CaB4 (calcium tetraboride) (space group P4/mbm) by r²SCAN -> shear modulus 121 GPa, Young's modulus 286 GPa